Ir (111) (Fm-3m) deposited on AgAlSe₂ (101) (I-42d)
functional: r²SCAN+rVV10 with HSE06 band edges
remark: this method failed a lab check: a barrier's change between two metals on one substrate
Schottky barrier to the conduction band: 0.839 eV
Schottky barrier to the valence band: 1.47 eV

NbC (100)/1L MoSSe (S side down) contact
functional: r²SCAN+rVV10 with HSE06 band edges
remark: this method failed a lab check: a barrier's change between two contacts, against spectra
Schottky barrier to the conduction band: 0.191 eV
Schottky barrier to the valence band: 1.76 eV

P63/mmc Ru(0001) on P21/c HfO2(10-1), fit 2
functional: r²SCAN+rVV10 with HSE06 band edges
remark: this method failed a lab check: a barrier's change between two metals on one substrate
Schottky barrier to the conduction band: 2.44 eV
Schottky barrier to the valence band: 3.23 eV

Fd-3m ScNi2(100) on Pca21 HfO2(100)
functional: r²SCAN+rVV10 with HSE06 band edges
remark: this method failed a lab check: a barrier's change between two metals on one substrate
Schottky barrier to the conduction band: 1.61 eV
Schottky barrier to the valence band: 4.43 eV

NiAl (110) (Pm-3m) deposited on SrHfO₃ (001) (Pnma)
functional: r²SCAN+rVV10 with HSE06 band edges
remark: this method failed a lab check: a barrier's change between two metals on one substrate
Schottky barrier to the conduction band: 1.77 eV
Schottky barrier to the valence band: 3.97 eV

NbN (10-10) (P-6m2) deposited on NaTlO₂ (10-14) (R-3m)
functional: r²SCAN+rVV10 with HSE06 band edges
remark: this method failed a lab check: a barrier's change between two metals on one substrate
Schottky barrier to the conduction band: -0.414 eV
Schottky barrier to the valence band: 2.24 eV

TbAs (100) (Fm-3m) deposited on LiI (100) (Fm-3m)
functional: r²SCAN+rVV10 with HSE06 band edges
remark: this method failed a lab check: a barrier's change between two metals on one substrate; 4f levels left out
Schottky barrier to the conduction band: 2.82 eV
Schottky barrier to the valence band: 2.15 eV

SrRuO₃ (100) (Pnma) deposited on LaGaO₃ (100) (Pnma)
functional: r²SCAN+rVV10 with HSE06 band edges
remark: this method failed a lab check: a barrier's change between two metals on one substrate
Schottky barrier to the conduction band: 2.75 eV
Schottky barrier to the valence band: 2.76 eV